Crystal & Functional & Minimum adsorbate–surface Br–Mo distance [Å] & r_max(C–H), adsorbate-internal bonds [Å] & d_C–Br of the adsorbed species [Å] \\
\hline
CH3Br(ads) on Mo(110) & rev-vdW-DF2 & 2.68 & 1.10 & 2.08 \\